monoclinic Lu16O15Se8S (Cm), (12-1) face; DFT-r2SCAN; surface energy 0.70 J/m²
tetragonal MnCoAl2 (P4/mmm), (001) face; DFT-r2SCAN; surface energy 1.87 J/m²
orthorhombic SrCdO2 (Pnma), (212) face; DFT-r2SCAN; surface energy 1.08 J/m²
double perovskite calcium magnesium tungstate, (10-1) face; DFT-r2SCAN; surface energy 1.29 J/m²
tetragonal NiGaAlO4 (P4_122), (112) face; DFT-r2SCAN; surface energy 1.84 J/m²
tetragonal Ti4Ni4Ge7 (I4/mmm), (100) face, treated as non-magnetic; DFT-r2SCAN; surface energy 1.48 J/m²
4H-tin disulfide, (10-10) face; DFT-r2SCAN; surface energy 0.40 J/m²
rhombohedral Fe8Al3 (R-3m), (11-20) face; DFT-r2SCAN; surface energy 2.16 J/m²
orthorhombic ZrPdAl2 (Cmcm), (132) face; DFT-r2SCAN; surface energy 1.85 J/m²
Ti5Ru6Al (Immm), (011) surface; DFT-r2SCAN; surface energy 2.94 J/m²
hexagonal SrAgSb (P6_3/mmc), (0001) face; DFT-r2SCAN; surface energy 0.80 J/m²
Sb5Se5S2 (P1), (-221) surface; DFT-r2SCAN (remark: perhaps lowered by a distortion); surface energy 0.13 J/m²